{"compound": "Pb₃Sn₂Se₅ (lead tin selenide)", "space_group": "No. 139", "system": "(001) in-plane biaxial strain of +1%", "method": "vdW-DF2", "elastic strain energy [meV atom⁻¹]": 1.970, "average in-plane stress (tensile positive) [GPa]": 0.981}